Computed values

formula & system & method & remark & quadrupole coupling C_Q of ¹⁷O [MHz] \\
\hline
amorphous GaZnO_x (Ga/Zn = 1/2) & O atom (bonded to 1 Ga and 3 Zn; 3.38 Å from the defect) at interstitial H (charge -1; as a hydroxyl; nearest metals Ga at 2.3 Å, Zn at 2.4 Å, Ga at 2.6 Å, Ga at 2.7 Å and Zn at 2.8 Å) & LAK on r2SCAN geometries & such values missed their lab check; a learned potential made the glass; it may ionize in a larger cell; metals trap two of the electrons, and in HSE06 such forms are almost never as stable as charge +1 & -2.65 \\
amorphous In-Ga-Zn-O (In:Ga:Zn = 1:4:1) & O atom (bonded to 2 Ga and 1 Zn; 2.87 Å from the defect) at an O vacancy (charge 0; the missing O was bonded to 1 Ga and 2 Zn; nearest metals Zn at 1.5 Å, Ga at 1.7 Å, Zn at 1.9 Å, Ga at 3.2 Å and In at 3.6 Å) & LAK on r2SCAN geometries & such values missed their lab check; a learned potential made the glass; includes a lasting rearrangement of the glass & 4.35 \\
amorphous In-Ga-Zn-O (In:Ga:Zn = 3:2:1) & O atom (bonded to 2 In and 1 Ga; to 3 In and 1 Ga without the defect; 3.45 Å from the defect) at interstitial H (charge -1; as H on metal; nearest metals In at 1.8 Å, Zn at 2.1 Å, Ga at 2.7 Å, Zn at 3.1 Å and Ga at 3.5 Å) & LAK on r2SCAN geometries & such values missed their lab check; a learned potential made the glass; usually not the lowest form at this charge; the sign means little, as η is near 1 & 3.15 \\
amorphous GaZnO_x (Ga/Zn = 1/1) & O atom (bonded to 1 Ga and 2 Zn at 1.82 to 1.92 Å), defect-free, quenched sample 5 & r2SCAN with semicore states & such values missed their lab check; a learned potential made the glass & 5.27 \\